Calculated properties

reaction MoH2Cp2* → MoH2(cyclo[CCHCHCHCH])(Cp)* + H* on Mo(110) precovered with 10.3 CO per nm², A = 1.75 nm² / harmonic transition-state theory on RPBE//rev-vdW-DF2 (remark: the barrier may be far too high, as the path may not begin at the reactant's lowest pose; any barrier to entering the layer is left out; may be too fast, as any rise to the separated fragments isn't counted) / log₁₀ of the reaction probability per gas-surface collision at 300 °C, without blocking by the layer: -32.0
SiCl4 adsorbate on the Si termination of TiSi2(111) (C54 structure) with an existing chlorine adlayer of 10.3 atoms nm⁻², A = 1.36 nm² / rev-vdW-DF2 (remark: the surface itself rearranges; the layer rearranges into a lower form than its reference; an adsorbed state may be short-lived; the layer has a lower arrangement that the search missed; may include a further rebuilding of the surface) / largest Cl-Si bond length inside the adsorbate: 2.04 Å
amorphous In-Ga-Zn oxide (In:Ga:Zn = 10:1:1), O atom (bonded to 3 In and 1 Ga; 2.98 Å from the defect) at interstitial H (charge +1; as a hydroxyl; nearest metals In at 2.6 Å, Ga at 2.7 Å, In at 2.7 Å, In at 3.3 Å and In at 3.4 Å) / LAK on r2SCAN geometries (remark: such values missed their lab check; a learned potential made the glass; includes a lasting rearrangement of the glass) / ¹⁷O quadrupolar coupling constant C_Q: -1.58 MHz
zinc-blende gallium arsenide in No. 216, vacancy-O pair (V(As)–O(As)), net magnetization 1 μB (q = +1), 0 μB (q = 0), metastable geometry for q = +1 / r2SCAN (remark: one charge is never the lowest (negative U); from an extrapolated curve; such values missed their lab check) / E(q = +1, Req of q = 0) − E(q = +1, Req of q = +1): 0.34 eV
Ni(CH2CHCH2)2* → Ni(CH2CHCH2)(CH2CCH2)* + H* step on Ni-terminated δ-Ni2Si(100), indexed with b < a < c, at an Cl precoverage of 5.7 nm⁻², A = 1.05 nm² / r2SCAN+rVV10//rev-vdW-DF2 (remark: the same calculation in rev-vdW-DF2 missed its lab check on clean surfaces' barriers; the layer rearranges into a higher form than its reference, and a lower one may exist; DFT didn't follow the whole path) / activation barrier relative to the adsorbed reactant: 1.14 eV / transition-state energy relative to the gas-phase reactant: -0.87 eV
clean tantalum (110) surface, ordered monolayer of the thiol C18H38S (R-SH → RS* + ½ H2, R = octadecyl), areal density 3.72 nm⁻², 2-molecule supercell / rev-vdW-DF2 (remark: this kind of calculation missed its lab check) / monolayer thickness d between the uppermost atoms of the uncoated substrate and of the molecules, neglecting H: 17.3 Å
monoclinic ZrO2 in P21/c, Pt on Zr's site, net spin 2 μB at charge +2 and 1 μB at charge +1 / r2SCAN (remark: the same atoms are lower as another defect; one charge would lose its carrier to a band; the host itself traps this carrier about as well; this method missed its lab check) / (2+/+) CTL above the VBM: -0.11 eV / (2+/+) CTL below the CBM: 4.27 eV
interstitially incorporated In in amorphous MoN, starting positions at the largest voids, after relaxation, mean over sites / r2SCAN (remark: not checked against measurements; a learned potential made the glass) / E_sol (ref. bulk In): 1.41 eV